First-principles data

Crystal; Space group; System; Theory; Result
Fe2AlB2 MAB phase; -; Al(2p) photoemission peak, reference: aluminium, in space group 225; r2SCAN meta-GGA; "binding energy from the Fermi level 72.76 eV; binding energy shift 0.06 eV; initial state part of the shift -0.51 eV; screening part of the shift 0.57 eV"
cubic Fe2Al3Si; No. 227; Fe(2p) photoemission peak, reference: LaFePO, in space group 129; r2SCAN meta-GGA; "binding energy from the Fermi level 706.90 eV; binding energy shift 0.10 eV; initial state part of the shift 0.11 eV; screening part of the shift -0.01 eV"
WCo3; P-6m2; Co 2p core level, reference: CoTe2, in space group 164; r2SCAN meta-GGA; "binding energy from the Fermi level 778.22 eV; binding energy shift 0.16 eV; initial state part of the shift 0.77 eV; screening part of the shift -0.61 eV"
Mn3Al9Si; P63/mmc; Mn 2p core level, reference: ferromagnetic MnP, in space group 62; r2SCAN meta-GGA; "binding energy from the Fermi level 638.30 eV; binding energy shift -0.40 eV; initial state part of the shift -0.59 eV; screening part of the shift 0.19 eV"
orthorhombic Sr5In2Bi6; No. 55; In(3d) photoemission peak, reference: indium, in space group 139; r2SCAN meta-GGA; "binding energy from the Fermi level 444.08 eV; binding energy shift 0.18 eV; initial state part of the shift -0.06 eV; screening part of the shift 0.24 eV"
rhombohedral LaNiO3; No. 167; O(1s) photoemission peak, reference: IrO2, in space group 136; r2SCAN meta-GGA; "binding energy from the Fermi level 528.15 eV; binding energy shift -1.85 eV; initial state part of the shift -2.08 eV; screening part of the shift 0.23 eV"
BiIn2S4; Imma; S 2p core level, reference: 2H-TaS2, in space group 194; r2SCAN meta-GGA; "binding energy from the Fermi level 161.93 eV; binding energy shift 1.12 eV; initial state part of the shift 1.35 eV; screening part of the shift -0.23 eV"
tetragonal Ti2Rh; No. 139; Rh(3d) photoemission peak, reference: rhodium, in space group 225; r2SCAN meta-GGA; "binding energy from the Fermi level 307.59 eV; binding energy shift 0.39 eV; initial state part of the shift 0.16 eV; screening part of the shift 0.24 eV"
PtGe2; Pnnm; Pt 4f7/2 core level; HSE06 hybrid DFT; binding energy from the Fermi level 70.98 eV
monoclinic SrCaRu2Si4; No. 6; Sr(3d) photoemission peak, reference: strontium, in space group 225; r2SCAN meta-GGA; "binding energy from the Fermi level 132.14 eV; binding energy shift -2.06 eV; initial state part of the shift -2.32 eV; screening part of the shift 0.25 eV"
orthorhombic BaVSe2S; No. 38; V(2p) photoemission peak, reference: vanadium, in space group 229; r2SCAN meta-GGA; "binding energy from the Fermi level 512.15 eV; binding energy shift 0.05 eV; initial state part of the shift 0.72 eV; screening part of the shift -0.67 eV"
rhombohedral BaCa2Al9; No. 166; Ba(3d) photoemission peak, reference: barium, in space group 229; r2SCAN meta-GGA; "binding energy from the Fermi level 778.91 eV; binding energy shift -1.59 eV; initial state part of the shift -1.77 eV; screening part of the shift 0.18 eV"
V3Ni; Pm-3n; Ni 2p core level, reference: NiAl, in space group 221; r2SCAN meta-GGA; "binding energy from the Fermi level 853.08 eV; binding energy shift 0.28 eV; initial state part of the shift 0.64 eV; screening part of the shift -0.36 eV"
hexagonal ThRhAl; No. 189; Rh(3d) photoemission peak, reference: rhodium, in space group 225; r2SCAN meta-GGA; "binding energy from the Fermi level 307.18 eV; binding energy shift -0.02 eV; initial state part of the shift -0.43 eV; screening part of the shift 0.41 eV"
tetragonal Hf5ZrRu4; No. 123; Hf(4f) photoemission peak, reference: hafnium, in space group 194; r2SCAN meta-GGA; "binding energy from the Fermi level 14.32 eV; binding energy shift 0.12 eV; initial state part of the shift -0.13 eV; screening part of the shift 0.25 eV"
tetragonal Sr2IrO4; No. 142; O(1s) photoemission peak, reference: IrO2, in space group 136; r2SCAN meta-GGA; "binding energy from the Fermi level 529.07 eV; binding energy shift -0.93 eV; initial state part of the shift -1.43 eV; screening part of the shift 0.50 eV"
Pd4S; P-421c; S 2p core level, reference: 2H-TaS2, in space group 194; r2SCAN meta-GGA; "binding energy from the Fermi level 163.38 eV; binding energy shift 2.57 eV; initial state part of the shift 2.94 eV; screening part of the shift -0.38 eV"
Pr2Ru3Ge5; P4/mnc; Ge 3d core level, reference: germanium, in space group 227; r2SCAN meta-GGA; "binding energy from the Fermi level 28.73 eV; binding energy shift -0.63 eV; initial state part of the shift -0.31 eV; screening part of the shift -0.33 eV"
InTe; Fm-3m; In 3d5/2 core level; HSE06 hybrid DFT; binding energy from the Fermi level 441.68 eV
orthorhombic NiSi; No. 59; Si(2p) photoemission peak, reference: silicon, in space group 227; r2SCAN meta-GGA; "binding energy from the Fermi level 99.72 eV; binding energy shift 0.93 eV; initial state part of the shift 1.28 eV; screening part of the shift -0.35 eV"
tetragonal SrRh2P2; No. 139; Rh(3d5/2) photoemission peak; HSE06 hybrid DFT; binding energy from the Fermi level 306.11 eV
trigonal Mo2C; No. 162; C(1s) photoemission peak, reference: graphite, in space group 194; r2SCAN meta-GGA; "binding energy from the Fermi level 283.20 eV; binding energy shift -1.20 eV; initial state part of the shift -0.01 eV; screening part of the shift -1.19 eV"
rocksalt NbC; No. 225; C(1s) photoemission peak, reference: graphite, in space group 194; r2SCAN meta-GGA; "binding energy from the Fermi level 282.77 eV; binding energy shift -1.63 eV; initial state part of the shift -0.32 eV; screening part of the shift -1.31 eV"
L12 Pt3Ga; -; Ga(2p) photoemission peak, reference: gallium, in space group 64; r2SCAN meta-GGA; "binding energy from the Fermi level 1116.48 eV; binding energy shift 0.08 eV; initial state part of the shift -0.31 eV; screening part of the shift 0.39 eV"
trigonal Pd2In3; No. 164; Pd(3d5/2) photoemission peak; HSE06 hybrid DFT; binding energy from the Fermi level 334.43 eV
cubic Sr4Nb3VO12; No. 229; Nb(3d5/2) photoemission peak; r2SCAN+U; binding energy from the Fermi level 205.24 eV
rocksalt ScSe; -; Se(3d5/2) photoemission peak; HSE06 hybrid DFT; binding energy from the Fermi level 55.11 eV
orthorhombic YAsSe; No. 62; Se(3d) photoemission peak, reference: 2H-NbSe2, in space group 194; r2SCAN meta-GGA; "binding energy from the Fermi level 53.46 eV; binding energy shift 0.36 eV; initial state part of the shift -0.40 eV; screening part of the shift 0.76 eV"
monoclinic Nb6C5; No. 12; C(1s) photoemission peak, reference: graphite, in space group 194; r2SCAN meta-GGA; "binding energy from the Fermi level 282.95 eV; binding energy shift -1.45 eV; initial state part of the shift -0.17 eV; screening part of the shift -1.27 eV"
antifluorite Rh2P; -; Rh(3d) photoemission peak, reference: rhodium, in space group 225; r2SCAN meta-GGA; "binding energy from the Fermi level 307.18 eV; binding energy shift -0.02 eV; initial state part of the shift -0.33 eV; screening part of the shift 0.31 eV"
tetragonal RuSn2; No. 140; Ru(3d) photoemission peak, reference: ruthenium, in space group 194; r2SCAN meta-GGA; "binding energy from the Fermi level 278.92 eV; binding energy shift -1.08 eV; initial state part of the shift -1.14 eV; screening part of the shift 0.06 eV"
zeta-Fe2N-type W2C; -; W(4f) photoemission peak, reference: tungsten, in space group 229; r2SCAN meta-GGA; "binding energy from the Fermi level 31.73 eV; binding energy shift 0.33 eV; initial state part of the shift 0.52 eV; screening part of the shift -0.19 eV"